{"compound": "SrCdZnSb2", "space_group": "No. 156", "method": "r²SCAN", "density [g/cm³]": 5.80, "cohesive energy [eV/atom]": 2.49}
{"compound": "InGa2As3", "space_group": "I-4m2", "method": "r2SCAN+rVV10", "density [g/cm³]": 5.46, "energy above competing phases [meV/atom]": 21, "cohesive energy [eV/atom]": 3.38}
{"compound": "layered perovskite Sr2MoO4", "method": "r²SCAN", "density [g/cm³]": 5.61, "energy above competing phases [meV/atom]": -7, "cohesive energy [eV/atom]": 5.68, "states at Fermi level [per eV per atom]": 0.14}
{"compound": "W7N", "space_group": "No. 87", "method": "r²SCAN", "density [g/cm³]": 18.12, "energy above competing phases [meV/atom]": 204, "cohesive energy [eV/atom]": 7.49, "states at Fermi level [per eV per atom]": 0.53}
{"compound": "SiPN3", "space_group": "P21", "method": "r²SCAN", "density [g/cm³]": 3.00, "cohesive energy [eV/atom]": 5.30}
{"compound": "MgMnNi4SnGe", "space_group": "No. 216", "method": "r²SCAN", "density [g/cm³]": 8.01, "energy above competing phases [meV/atom]": 65, "cohesive energy [eV/atom]": 4.06, "states at Fermi level [per eV per atom]": 0.43}
{"compound": "Zr3Pd3Sb4", "space_group": "No. 220", "method": "r²SCAN", "density [g/cm³]": 8.58, "energy above competing phases [meV/atom]": 58, "cohesive energy [eV/atom]": 4.71}
{"compound": "TlTaO3", "space_group": "C2/m", "method": "r²SCAN", "density [g/cm³]": 8.62, "energy above competing phases [meV/atom]": 17, "cohesive energy [eV/atom]": 6.15}
{"compound": "W3MoReC5", "space_group": "No. 6", "method": "r²SCAN", "density [g/cm³]": 14.42, "energy above competing phases [meV/atom]": 10, "cohesive energy [eV/atom]": 7.66, "states at Fermi level [per eV per atom]": 0.15}
{"compound": "NbGeSb", "space_group": "P4/nmm", "method": "vdW-DF-cx", "density [g/cm³]": 8.45, "energy above competing phases [meV/atom]": -31, "states at Fermi level [per eV per atom]": 0.27}
{"compound": "Ca2GeSe4", "space_group": "No. 62", "method": "r²SCAN", "density [g/cm³]": 3.82, "energy above competing phases [meV/atom]": 9, "cohesive energy [eV/atom]": 4.05}
{"compound": "rock salt CoO", "observed": "density = 6.5 g/cm³ (298 K)", "method": "r2SCAN+U", "density [g/cm³]": 6.43, "energy above competing phases [meV/atom]": -68}